Simulation summary

Calculations on the (10-11) surface of quartz-type GeO2 (13.8 Å film) with r2SCAN yield a surface energy of 1.53 J/m2.
With PBEsol, we obtain for the (010) surface of Ca3Ir2Ge4 in C2/m (6.4 Å film) a surface energy of 1.17 J/m2.
With PBEsol, we obtain for the (10-10) surface of Ni2CuIn2 in P-3m1 (7.1 Å film) a surface energy of 1.66 J/m2.
With r²SCAN+SOC, we obtain for the (001) surface of Zr3Sn in Cmcm (10.3 Å film) (remark: doubtful: it includes the strain energy of another functional's geometry) a surface energy of 1.56 J/m2.
Calculations on the (100) surface of Ru2Co3 in C2/m (3.6 Å film) with mBEEF (remark: doubtful: it includes the strain energy of another functional's geometry) yield a surface energy of 2.61 J/m2.
With PBEsol, we obtain for the (11-20) surface of CsRhSe2 in P-3m1 (7.7 Å film) a surface energy of 0.51 J/m2.
With r²SCAN+D3(BJ), we obtain for the (110) surface of BiO2 in C2/c (10.7 Å film) a surface energy of 1.23 J/m2.
Calculations on the (11-20) surface of CdZn2S3 in R3m (3.9 Å film) with HISS (remark: doubtful: it includes the strain energy of another functional's geometry) yield a surface energy of 0.34 J/m2.
With PET-OMat-S (machine-learned potential), we obtain for the (010) surface of Sc2CuGa2 in C2/m (4.1 Å film) a surface energy of 1.39 J/m2.
Calculations on the (11-20) surface of BaAg2Al in R-3m (11.4 Å film) with HSE06 (remark: doubtful: it includes the strain energy of another functional's geometry) yield a surface energy of 0.75 J/m2.
With r²SCAN+SOC, we obtain for the (001) surface of TaGe in P2_13 (12.7 Å film) (remark: doubtful: it includes the strain energy of another functional's geometry) a surface energy of 2.02 J/m2.
Calculations on the (11-20) surface of Cr2WMoN4 in P-6m2 (5.6 Å film) with r2SCAN (remark: doubtful: the cells may be in different spin or electronic states, so their differences needn't come from the stated change) yield a surface energy of 2.09 J/m2.
Calculations on the (100) surface of Zr2Rh2Au in P4/mbm (3.7 Å film) with PET-OMAD-S (machine-learned potential) yield a surface energy of 1.81 J/m2.
Calculations on the (11-20) surface of CsAcS2 in R3m (4.4 Å film) with r²SCAN+rVV10 yield a surface energy of 0.61 J/m2.
Calculations on the (110) surface of CuSnSb2 in I-42d (10.9 Å film) with r²SCAN+SOC yield a surface energy of 0.56 J/m2.
With HSE06, we obtain for the (010) surface of Cs2TlSb in P21/m (4.7 Å film) a surface energy of 0.15 J/m2.
Calculations on the (11-20) surface of Al2B2P3As in P3m1 (3.5 Å film) with PET-MAD-S 1.6 (machine-learned potential) yield a surface energy of 0.37 J/m2.
Calculations on the (100) surface of TiV2WN2 in Imm2 (5.9 Å film) with r²SCAN+SOC yield a surface energy of 2.22 J/m2.
Calculations on the (100) surface of ZnIn2GeN4 in I-42m (11.9 Å film) with HSE06 (remark: doubtful: it includes the strain energy of another functional's geometry) yield a surface energy of 2.57 J/m2.
Calculations on the (10-10) surface of NaIrS2 in P-3m1 (9.4 Å film) with PBEsol yield a surface energy of 0.93 J/m2.
Calculations on the (0001) surface of Ta2WCo9 in P-3m1 (18.6 Å film) with r2SCAN (remark: doubtful: it includes the strain energy of another functional's geometry) yield a surface energy of 2.98 J/m2.
With r2SCAN, we obtain for the (001) surface of AgCu in Cmmm (9.6 Å film) a surface energy of 1.33 J/m2.
With HSE06, we obtain for the (11-20) surface of BiGaTeO6 in P312 (7.8 Å film) a surface energy of 1.08 J/m2.
With MACE-MPA-0 (machine-learned potential), we obtain for the (100) surface of Mn2Pt5Zn in Pbam (10.9 Å film) a surface energy of 1.94 J/m2.
Calculations on the (11-20) surface of Ta2VO6 in P-31m (10.3 Å film) with HSE06 (remark: doubtful: it includes the strain energy of another functional's geometry) yield a surface energy of 1.38 J/m2.
With PBEsol, we obtain for the (100) surface of AcHO2 in P2_1/m (13.0 Å film) a surface energy of 0.52 J/m2.
With MACE-MPA-0 (machine-learned potential), we obtain for the (001) surface of InGaTe3 in P21/c (11.0 Å film) a surface energy of 0.22 J/m2.
Calculations on the (0001) surface of Co3Si2 in P-3m1 (9.3 Å film) with PBEsol yield a surface energy of 2.18 J/m2.
With r2SCAN, we obtain for the (100) surface of GaAl2PSb2 in Imm2 (8.4 Å film) a surface energy of 0.64 J/m2.
Calculations on the (001) surface of MgHgO2 in C2/c (8.0 Å film) with LDA (remark: doubtful: it includes the strain energy of another functional's geometry) yield a surface energy of 0.52 J/m2.
With PBEsol, we obtain for the (100) surface of USbS in P4/nmm (8.0 Å film) a surface energy of 0.85 J/m2.
Calculations on the (0001) surface of Ca3Sn in P6_3/mmc (8.3 Å film) with HSE06 (remark: doubtful: it includes the strain energy of another functional's geometry) yield a surface energy of 0.66 J/m2.